First-principles data

Crystal, System, Method, Remark, Height above the adsorbate-free surface's top heavy atom [Å]
clean Ir(111), "Cl atom (bonded to Mo, and to Ir of the surface; Cl-Mo 2.57 Å, Cl-surface Ir 2.38 Å; one of 2 alike) of intact adsorbed MoOCl4, coverage 0.98 per nm²", r2SCAN+rVV10, "partly dissociated, with a bond stretched by over 18%; at best metastable, as a reacted form is lower", 2.4
(2×1)-reconstructed Si(100) surface with each dimer atom capped by one F, "Cl atom (in AlCl2; bonded to Al; Cl-Al 2.13 Å) of reacted AlCl3 (split into AlCl2F (with F from the slab, on F) and Cl (on Si)), coverage 0.85 per nm²", r2SCAN+rVV10, other products may be lower, 0.1
clean Ru(0001), "C atom (bonded to F and 2 C, and to Ru of the surface; C-F 1.38 Å, C-C 1.47 to 1.50 Å, C-surface Ru 2.15 Å) of intact adsorbed hexafluorobutadiene, coverage 0.99 per nm²", r2SCAN+rVV10, -, 2.0